Simulation summary

* molecule of H2 occupying an interstice of an amorphous InGaZnO4 network quenched at 3 kelvin per picosecond, mean over near-void sites: HSE06 (relaxed in HSE06) (remark: a learned potential made the glass; not checked against measurements) lowest single-hop barrier for H2 dissociation into a metal-bound H and a hydroxyl in charge state 0 0.61 eV, smallest site-to-site hopping barrier of H2 (one hop, charge 0) 0.81 eV